Computed values

When rock-salt InN (Fm-3m) is calculated with DFT (PBE), the polycrystalline P-wave velocity is 5.908 km/s, the shear sound speed (polycrystalline) is 3.407 km/s and the elastic Debye temperature θD is 478.4 K. In the lab, InN (wurtzite, P63mc) shows a Debye temperature of 660 K (calorimetric, calorimetry). We ran GFN1-xTB (tight binding) on zinc-blende GeSi (F-43m, No. 216) and found that its polycrystalline P-wave velocity is 5.969 km/s, its shear sound speed (polycrystalline) is 3.297 km/s and its elastic Debye temperature θD is 383.8 K. We ran PET-OMat-S (machine-learned potential) on BiNiY (F-43m, No. 216) (lattice fixed to that of YPtBi) and found that its polycrystalline P-wave velocity is 3.422 km/s, its shear sound speed (polycrystalline) is 2.128 km/s and its elastic Debye temperature θD is 237.0 K. When half-Heusler TiPtGe (F-43m) is calculated with PET-OMat-S+D3(BJ) (machine-learned potential), the polycrystalline P-wave velocity is 4.733 km/s, the shear sound speed (polycrystalline) is 2.211 km/s and the elastic Debye temperature θD is 286.3 K.